## bare Al(111), surface Al atom (bonded to 2 Al, and to 3 F and Cl of the adsorbate; 1.9 Å above the adsorbate-free surface's top heavy atom) beside reacted ClF3 (split into Cl (on Al) and 3 × F (on Al)), coverage 0.91 per nm²
r2SCAN ΔSCF on r2SCAN+rVV10 geometries results
remark: its lab check passed, but had no case like this; other products may be lower
BE(Al 2p3/2) relative to the Fermi edge with single-line experimental calibration: 74.50 eV
Al 2p3/2 core-level shift with respect to the substrate line: 1.85 eV
Al 2p3/2 BE shift from the substrate line (initial-state part only): 1.00 eV
core-hole screening contribution to the Al 2p3/2 BE shift relative to the substrate signal: 0.85 eV